Within r2SCAN+D3(BJ)+SOC, a free-standing 2D crystal of ZnBi2F12 in #2 (1 layer) is found to have a conduction band minimum below the vacuum level of 7.77 eV.
Within HSE06, a (100) film of EuTiO3Cl (about 9 Å thick, with S for the outermost O) is found to have an ionization energy of 7.49 eV.
The (001) facet of scheelite LiYF4 (5.3 Å film) was studied in HISS (remark: doubtful: it includes the strain energy of another functional's geometry), where its surface energy per unit area equals 0.73 J m⁻².
Within PBEsol, the (11-20) surface of KNaCu2Te2 in P-3m1 (6.6 Å film) is found to have a calculated minimum direct band gap of 1.593 eV.
Within r2SCAN+D3(BJ), a neutral vacancy on the P sublattice (4-fold site) in RbZn4P3 in #166 (32-atom cell, from the pure elements) (remark: doubtful: it includes the strain energy of another functional's geometry) is found to have a formation energy E_f of 2.37 eV.
Within HSE06, vanadium at the Nb position in high-temperature tetragonal NbPO5 (1 in 4) (remark: doubtful: it includes the strain energy of another functional's geometry) is found to have a substitution energy of 2.30 eV.
Al2TaNbO8 in #3 was studied in r2SCANh, where its calculated band gap equals 4.63 eV.
Within r2SCAN+SOC, Sr at the Ca position in CaMg3 in #194 (1 in 12) is found to have an electronic density of states near the Fermi level (within about 0.4 eV) of 0.554 states/eV per atom.
Within r2SCAN, the (110) surface of Ti2NbC in C2/m (10.3 Å film) is found to have an electronic density of states near the Fermi level (within about 0.2 eV) of 0.913 states/eV per atom.
Within PBEsol, a neutral Ni interstitial in Y8Ni in #189 (27-atom cell, Ni-rich) is found to have a formation energy E_f of -0.53 eV.
The (101) facet of RuRh4Al5 in #123 (11.7 Å film) was studied in PBEsol, where its surface energy per unit area equals 2.97 J m⁻².
The (10-10) facet of Zr2Si in #189 (12.7 Å film) was studied in HSE06, where its electronic density of states near the Fermi level (within about 0.2 eV) equals 0.582 states/eV per atom.
The (110) facet of NbCu2 in #139 (9.6 Å film) was studied in HSE12s (remark: doubtful: it includes the strain energy of another functional's geometry), where its surface energy per unit area equals 1.89 J m⁻².
Ni substituting for Ru (next to 2 Al, 2 Rh, 4 Ru and 6 Ti) in Ti2Ru3RhAl2 in Pmm2 (1 in 12) was studied in HSE06, where its substitution energy equals 0.83 eV.
ZrSnS3Se in Pmn21 was studied in r2SCAN+D3(BJ)-ATM, where its direction-averaged hole mass m_h (harmonic mean) equals 1.017 m₀.
NaLi2Lu3Rh3Sb3 in #44 was studied in SCAN (remark: doubtful: it includes the strain energy of another functional's geometry), where its formation enthalpy equals -0.86 eV per atom.